HfNiGeSi in P4/nmm | MACE-MPA-0 (machine-learned potential) | lowest optical phonon at the zone centre (negative if imaginary): 88.66 cm⁻¹
MgTiBr6 in R-3 | WC | lowest optical phonon at the zone centre (negative if imaginary): 62.83 cm⁻¹
Ta3W3Mo2 in Cmm2 | EAM (force field) | lowest optical phonon at the zone centre (negative if imaginary): 40.72 cm⁻¹
C6H17PN2O5 in P-1 | rVV10 (remark: doubtful: the cell isn't fully relaxed) | lowest optical phonon at the zone centre (negative if imaginary): 44.63 cm⁻¹
LiGaS2 in I-42d | r2SCAN meta-GGA | lowest optical phonon at the zone centre (negative if imaginary): 120.7 cm⁻¹
InGa5P3As3 in Pmm2 | SevenNet-0 (machine-learned potential) | lowest optical phonon at the zone centre (negative if imaginary): 53.80 cm⁻¹
Ge7Si in P-4m2 | PET-OMAD-S (machine-learned potential) | lowest optical phonon at the zone centre (negative if imaginary): 68.03 cm⁻¹
Na2Ba2UO2S4 in P-1, +1.5% biaxial strain in the (001) plane | DFT (PBEsol) | lowest optical phonon at the zone centre (negative if imaginary): 71.83 cm⁻¹ | mean electronic relative permittivity: 5.205 | long-wavelength refractive index (mean over directions): 2.281
BaScRhO6 in P312 | MACE-MPA-0 (machine-learned potential) | lowest optical phonon at the zone centre (negative if imaginary): 64.31 cm⁻¹
Pb2NbIrO6 in Fm-3m | DFT (PBEsol) | lowest optical phonon at the zone centre (negative if imaginary): -134.7 cm⁻¹ | birefringence (extraordinary less ordinary index): 0.000
Na2UO3 in C2/m | DFT (PBEsol) | lowest optical phonon at the zone centre (negative if imaginary): -94.64 cm⁻¹
Au2InGaS4 in I-42m | DFT (PBEsol) | lowest optical phonon at the zone centre (negative if imaginary): -31.18 cm⁻¹ | reflectance at 589 nm: 26.40 % | refractive index at 589 nm: 2.852 | extinction coefficient at 589 nm: 0.814 | refractive index at 193 nm: 1.988 | extinction coefficient at 193 nm: 1.867
MgAg4P2 in P42/mnm | MACE-MPA-0 (machine-learned potential) | lowest optical phonon at the zone centre (negative if imaginary): -78.31 cm⁻¹
InPb2 in I4/mmm | DFT-LDA | lowest optical phonon at the zone centre (negative if imaginary): 22.78 cm⁻¹
In3Cu2Co2Sb3 in P3m1 | HSE06 hybrid DFT | lowest optical phonon at the zone centre (negative if imaginary): 47.88 cm⁻¹
Zr3PbO in Cmcm | SevenNet-0 (machine-learned potential) | lowest optical phonon at the zone centre (negative if imaginary): 65.01 cm⁻¹
Ca3Sn2GeF18 in R32 | PET-MAD-S 1.6 (machine-learned potential) | lowest optical phonon at the zone centre (negative if imaginary): 48.50 cm⁻¹
Nb7Sn in I4/mmm | MACE-MPA-0 (machine-learned potential) | lowest optical phonon at the zone centre (negative if imaginary): 104.6 cm⁻¹
IrRh6Cd in P4/mmm | HSE06 hybrid DFT | lowest optical phonon at the zone centre (negative if imaginary): 111.2 cm⁻¹
NbMoO5 in Pmma | DFT (PBEsol) | lowest optical phonon at the zone centre (negative if imaginary): -164.0 cm⁻¹
Pb5S2SeTe2 in I4mm | MACE-MPA-0 (machine-learned potential) | lowest optical phonon at the zone centre (negative if imaginary): -81.02 cm⁻¹
Au5Sn4Bi in P3m1 | PET-OMAD-S (machine-learned potential) | lowest optical phonon at the zone centre (negative if imaginary): 13.55 cm⁻¹
Lu2C2N4O in C2/c | MACE-MPA-0 (machine-learned potential) | lowest optical phonon at the zone centre (negative if imaginary): 58.65 cm⁻¹
Sc2MnAuC in P4/mmm | r2SCAN meta-GGA (remark: not the ground state; doubtful) | lowest optical phonon at the zone centre (negative if imaginary): 74.36 cm⁻¹
ZrNbCoSi2 in I-4m2 | SevenNet-l3i5 (machine-learned potential) | lowest optical phonon at the zone centre (negative if imaginary): 102.0 cm⁻¹
TbCuC2 in Amm2 | SevenNet-0 (machine-learned potential) | lowest optical phonon at the zone centre (negative if imaginary): 102.4 cm⁻¹
Cs2TiBr4I2 in Immm | PET-OMat-S (machine-learned potential) | lowest optical phonon at the zone centre (negative if imaginary): 15.85 cm⁻¹
IrRh6Zn in P4/mmm | PET-OMAD-S (machine-learned potential) | lowest optical phonon at the zone centre (negative if imaginary): 125.8 cm⁻¹
TiAu2Zn in P4/mmm, on the lattice of TiAu2Al | r2SCAN meta-GGA | lowest optical phonon at the zone centre (negative if imaginary): 66.72 cm⁻¹
Co6TaSi4 in P-6m2 | PET-OMat-S (machine-learned potential) | lowest optical phonon at the zone centre (negative if imaginary): 69.78 cm⁻¹
CsKGe2As2 in P3m1 | DFT (PBEsol) | lowest optical phonon at the zone centre (negative if imaginary): 43.20 cm⁻¹
SrMgO2 in Cmcm | MACE-MPA-0 (machine-learned potential) | lowest optical phonon at the zone centre (negative if imaginary): 24.98 cm⁻¹